Computed values

| compound | case | functional | remark | Bader charge of Mo (ground state) [e] | Bader charge of Mo (with the core hole, counting its charge) [e] | range of the initial-state Mo 3d5/2 shifts over the like atoms (highest less lowest) [eV] |
|---|---|---|---|---|---|---|
| Mo(110), with half a layer of O in threefold hollows (2×1) | surface Mo atom (bonded to O and 10 Mo, and to N of the adsorbate; 1.2 Å below the adsorbate-free surface's top heavy atom; one of 2 alike) beside intact adsorbed N2O, coverage 0.89 per nm² | r²SCAN on r²SCAN+rVV10 geometries | at best metastable, as a reacted form is lower | 0.62 | 0.18 | 0.06 |